DFT results

- Cd1 Se3 Zn2 (space group Cmc2₁, No. 36): G0W0 with spin-orbit coupling calculated E_gap 2.27 eV
- HgAu2SnSe4 (space group I222): r2SCAN+rVV10 D_calc 8.05 g/cc, atomisation energy per atom 3.04 eV atom⁻¹
- O3 Pt1 Zn1 (space group R-3, No. 148): HSE06 calculated smallest direct band-gap energy Eg,dir 3.46 eV
- Os1 Re2 Ru1 (space group Imm2, No. 44): r2SCAN V/N 14.2 Å³ per atom